Simulation summary

## GaN (gallium nitride), nitrogen-nitrogen pair (N$_{i}$–N$_{i}$), charge +2, Cs symmetry, local vibrational mode: the 2nd highest of 8 found about its light atoms, shared by the defect's N and N
RPBE at r2SCAN's lattice results
remark: the defect has a further local mode, which wasn't calculated
harmonic vibrational frequency: 1291 1/cm

## (0001) face of beta-Si$_{3}$N$_{4}$ carrying 6.0 NH$_{2}$ sites and 6.0 NH sites per nm², band of the antisymmetric C-H stretch of CH3 bonded to N (the 2nd highest in wavenumber of 3 such; one mode per cell) at the reacting site after the step N-H* + HfCp(NMe2)3 → N-Hf(C5H5)(NMe2)2* + HNMe2, 1.5 nm² per periodic cell
rev-vdW-DF2 results
remark: such values missed their lab check in r2SCAN+rVV10; the product may have lower forms
harmonic frequency: 2983 1/cm

## H-terminated Si(110) (apart from the reaction site), band of the wag of AsH2 bonded to Si (one mode per cell) at the reacting site after the step AsH3(g) → AsH2* + H* (at two bonded surface atoms (bare Si and bare Si)), 1.3 nm² per periodic cell
DFT-PBEsol results
remark: the product may have lower forms
harmonic frequency: 554 1/cm

## α-cristobalite SiO$_{2}$(101) with a single-silanol density of 4.9 nm⁻², band of the O-H stretch of weakly hydrogen-bonded OH bonded to Si (one mode per cell) at the reacting site after the step O-H* + SiMe2(NMe2)2 → O-SiMe2(NMe2)* + HNMe2, 1.6 nm² per periodic cell
r2SCAN+rVV10 results
remark: such values missed their lab check in r2SCAN+rVV10; the product may have lower forms
harmonic frequency: 3704 1/cm
harmonic frequency of the deuterated isotopologue (D replacing H): 2698 1/cm

## 4H-SiC (space group P63mc), C on Si's site next to Mg on Si's site, 4H polytype, charge 0, C1 but nearly Cs symmetry, local vibrational mode: the 3rd highest of 4, mostly of atoms other than the defect's C, in a phonon gap
RPBE at r2SCAN's lattice results
remark: its lab check passed, but had no case like this; the ground state's spin is unsure
harmonic vibrational frequency: 679 1/cm

## a-HfO$_{2}$ terminated by OH at an areal density of 6.7 nm⁻², band of the O-H stretch of OH bonded to Hf (one mode per cell), 1.2 nm² per periodic cell
rev-vdW-DF2 results
remark: such values missed their lab check in r2SCAN+rVV10; one small patch, and a learned potential made the glass
harmonic frequency: 3721 1/cm

## OH-terminated α-Al$_{2}$O$_{3}$(0001) with 15.3 bridging OH nm⁻², band of the bend of OH bonded to two Al (the highest in wavenumber of 3 such; 4 modes per cell) at the reacting site after the step O-H* + MoF6 → O-MoF5* + HF, 1.4 nm² per periodic cell
r2SCAN+rVV10 results
remark: such values missed their lab check in r2SCAN+rVV10; the product may have lower forms
ω$_{harm}$ (intensity-weighted mean): 963 1/cm
harmonic frequency of the deuterated isotopologue (D replacing H): 739 1/cm